Simulation summary

[r2SCAN meta-GGA] VPdIr2Pt2 in Cm, monoclinic, 2/2 superlattice: mass density = 17.90 g/cm^3, mean nearest-neighbour distance = 2.674 Å, a-axis length = 4.712 Å, cell length b = 8.237 Å, cell parameter along the c axis = 9.062 Å, angle β between the conventional lattice vectors a and c = 100.5 degrees
[HSE06 hybrid DFT] hexagonal La2O3 in P-3m1: electron effective mass = 1.02 m_0